Calculated properties

Compound	Case	Theory	Remark	Result
Ru_4 cluster adsorbed on Cu(111)	most favorable stacked or standing-up configuration	r2SCAN+rVV10	its magnetic state differs between methods	shortest Ru-Ru distance within the cluster 2.51 Å; shortest distance to a surface Cu atom 2.44 Å; net Bader charge on the cluster 0.17 e; net Hirshfeld spin moment on the cluster 9.7 μB; adhesion energy against the free cluster frozen in this shape (positive if bound) 7.15 eV
4-atom Ru cluster on TiN(111) terminated by a complete NH layer at the positions of the next N layer	most favorable stacked or standing-up configuration	r2SCAN+rVV10	an idealized termination	shortest Ru-Ru distance within the cluster 2.23 Å; shortest distance to a surface N atom 2.00 Å; net Bader charge on the cluster 0.63 e; net Hirshfeld spin moment on the cluster 3.7 μB; adhesion energy against the free cluster frozen in this shape (positive if bound) 4.22 eV
m-ZrO<sub>2</sub>(-111)-supported Ru_5 cluster (bare support)	most stable of the structures adsorbed flat	r2SCAN+rVV10	-	shortest Ru-Ru distance within the cluster 2.25 Å; shortest distance to a surface O atom 2.01 Å; net Bader charge on the cluster 0.40 e; net Hirshfeld spin moment on the cluster 3.9 μB; adhesion energy against the free cluster frozen in this shape (positive if bound) 7.56 eV
Ru_4 cluster adsorbed on Rh(111)	most favorable stacked or standing-up configuration	PBEsol	its magnetic state differs between methods	shortest Ru-Ru distance within the cluster 2.36 Å; shortest distance to a surface Rh atom 2.46 Å; net Bader charge on the cluster 0.42 e; net Hirshfeld spin moment on the cluster 0.0 μB; adhesion energy against the free cluster frozen in this shape (positive if bound) 11.07 eV
Ru2/(NH<sub>2</sub> + H)/Si(100)-(2×1) (one pair on each dimer, all NH<sub>2</sub> on the same side of the row)	putative ground state, reactive adsorption included	r2SCAN+rVV10	an atom lies within the surface; it reacts with the surface, and a lower structure may well be missing	shortest Ru-Ru distance within the cluster 3.01 Å; shortest distance to a surface Si atom 2.18 Å; net Hirshfeld spin moment on the cluster 0.0 μB; adhesion energy against the free cluster frozen in this shape (positive if bound) 8.83 eV
4-atom ruthenium cluster supported on hydroxylated α-Al<sub>2</sub>O<sub>3</sub>(0001) bearing 15.3 bridging OH per square nanometre	most favorable stacked or standing-up configuration	r2SCAN+rVV10	-	shortest Ru-Ru distance within the cluster 2.23 Å; shortest distance to a surface O atom 2.22 Å; net Bader charge on the cluster -0.02 e; net Hirshfeld spin moment on the cluster 0.1 μB; adhesion energy against the free cluster frozen in this shape (positive if bound) 2.21 eV
5-atom Ru cluster on θ-TaN(0001) with a full layer of NH in the sites of the next N	most stable of the structures adsorbed flat	PBEsol	an idealized termination	shortest Ru-Ru distance within the cluster 2.21 Å; shortest distance to a surface N atom 2.03 Å; net Bader charge on the cluster 1.23 e; net Hirshfeld spin moment on the cluster 3.3 μB; adhesion energy against the free cluster frozen in this shape (positive if bound) 4.62 eV
Ru_6/ZnO(10-10) (wurtzite, bare surface)	most favorable stacked or standing-up configuration	r2SCAN+rVV10	-	shortest Ru-Ru distance within the cluster 2.22 Å; shortest distance to a surface O atom 2.14 Å; net Bader charge on the cluster 0.92 e; net Hirshfeld spin moment on the cluster 1.2 μB; adhesion energy against the free cluster frozen in this shape (positive if bound) 7.21 eV
adsorbed ruthenium cluster of 4 atoms on clean RuAl(110)	most stable of the structures adsorbed flat	PBEsol	-	shortest Ru-Ru distance within the cluster 2.34 Å; shortest distance to a surface Al atom 2.45 Å; net Bader charge on the cluster -1.15 e; net Hirshfeld spin moment on the cluster 2.0 μB; adhesion energy against the free cluster frozen in this shape (positive if bound) 12.98 eV
supported Ru_2 cluster on a graphene sheet	most favorable stacked or standing-up configuration	r2SCAN+rVV10	-	shortest Ru-Ru distance within the cluster 2.15 Å; shortest distance to a surface C atom 2.20 Å; net Bader charge on the cluster 0.22 e; net Hirshfeld spin moment on the cluster 2.1 μB; adhesion energy against the free cluster frozen in this shape (positive if bound) 1.41 eV
ruthenium cluster (n = 3) on a bare WC(0001) substrate with an tungsten-terminated surface	most stable of the structures adsorbed flat	r2SCAN+rVV10	-	shortest Ru-Ru distance within the cluster 2.63 Å; shortest distance to a surface W atom 2.50 Å; net Bader charge on the cluster -1.34 e; net Hirshfeld spin moment on the cluster 0.0 μB; adhesion energy against the free cluster frozen in this shape (positive if bound) 12.94 eV
Ru3 cluster on Ru(0001)	most stable of the structures adsorbed flat	r2SCAN+rVV10	-	shortest Ru-Ru distance within the cluster 2.48 Å; shortest distance to a surface Ru atom 2.46 Å; net Bader charge on the cluster -0.04 e; net Hirshfeld spin moment on the cluster 0.0 μB; adhesion energy against the free cluster frozen in this shape (positive if bound) 10.47 eV